Relaxed structures from a DFT study of the recoil ejection of AlF from the surface of initially bare Al(111), then modified (added F: 21.8 per nm²); 5 Al-F and 1 F-Al bonds to the surface and whose Al lies 1.01 Å below the highest atom

They can include metastable forms, forms that only their symmetry keeps from distorting, and reference structures, such as a clean host or a free molecule. Many lattices were held, and may come from another functional. Learned potentials proposed many of the starting structures, and made any amorphous part.

A slab (60 Al and 18 F atoms), relaxed in r2SCAN with the first 24 atoms held:
78
Lattice="9.7696 0 0 -4.8848 8.4608 0 0 0 26.6" pbc="T T F"
Al 3.256 0 2
Al 8.141 0 2
Al 0.814 1.41 2
Al 5.699 1.41 2
Al -1.628 2.82 2
Al 3.256 2.82 2
Al 0.814 4.23 2
Al 5.699 4.23 2
Al -1.628 5.641 2
Al 3.256 5.641 2
Al -4.071 7.051 2
Al 0.814 7.051 2
Al 1.628 0 4.303
Al 6.513 0 4.303
Al -0.814 1.41 4.303
Al 4.071 1.41 4.303
Al 1.628 2.82 4.303
Al 6.513 2.82 4.303
Al -0.814 4.23 4.303
Al 4.071 4.23 4.303
Al -3.256 5.641 4.303
Al 1.628 5.641 4.303
Al -0.814 7.051 4.303
Al 4.071 7.051 4.303
Al 2.43 1.394 6.631
Al 2.44 4.226 6.645
Al -0.011 5.622 6.636
Al -0.006 8.45 6.627
Al 9.763 0 6.683
Al 7.307 1.406 6.691
Al -0.001 2.808 6.659
Al 4.877 2.803 6.668
Al 7.313 4.241 6.68
Al 4.862 5.641 6.701
Al -2.449 7.038 6.652
Al 2.437 7.024 6.679
Al -1.57 2.833 8.987
Al 3.232 2.794 8.989
Al 0.839 4.227 8.989
Al 5.621 4.194 8.991
Al 0.777 7.015 8.981
Al -4.005 7.076 9.004
Al 3.17 8.39 9.004
Al -1.601 8.458 8.974
Al 0.888 1.429 9.091
Al 5.639 1.358 9.068
Al 3.201 5.592 9.123
Al -1.574 5.654 9.088
Al 8.907 1.332 11.119
Al 6.544 2.837 11.107
Al 6.433 5.586 11.144
Al 4.178 7.094 11.171
F 3.714 1.083 12.587
F 1.699 2.804 12.629
F -0.799 4.354 12.631
F 1.356 8.444 12.599
F 3.829 4.165 12.666
F 1.485 5.445 12.691
F -0.707 6.99 12.651
Al 7.179 1.412 13.323
Al 0.029 0.02 13.406
Al 7.272 4.295 13.379
Al 4.702 5.616 13.424
Al 2.23 1.307 13.622
Al -0.04 5.627 13.649
Al -0.14 8.423 13.613
Al 2.321 4.136 13.651
F 8.262 0.372 14.326
F 7.718 2.84 14.321
F 5.693 1.278 14.405
F 5.759 4.509 14.355
F 5.213 7.02 14.444
F 3.27 5.383 14.539
F -1.627 5.451 14.493
F 3.295 0.155 14.647
F 0.5 7.046 14.627
F 2.795 2.697 14.654
F 0.831 4.4 14.654
